First-principles data

Crystal; Symmetry; Functional; Bulk modulus [GPa]
AlZr3Ti2; P4/mmm, tetragonal; EAM (force field); 91
TaSnSi2CGe3; Cm, monoclinic; PBEsol; 80
HfHgCu4; F-43m, cubic; HSE06; 137
Cu2InAlSe4; I-4, tetragonal; PET-OMAD-S (machine-learned potential); 65
La3As2Sb; P-3m1, trigonal; PBEsol; 66
InGaPAs; P3m1, trigonal; r²SCAN; 70
KIrSe2; P-3m1; MACE-MPA-0 (machine-learned potential); 54
ZrZnSn2; P4/mmm, tetragonal; PET-OMat-S (machine-learned potential); 76
ScHfRuFe; F-43m, cubic; HSE06; 167
Ta4V2C3; P3m1, trigonal; PET-OMAD-S (machine-learned potential); 226
ordered GaP0.8As0.2; I-4m2, tetragonal; GFN1-xTB (tight binding); 67
NbMnTe4; P2/m; rVV10; 30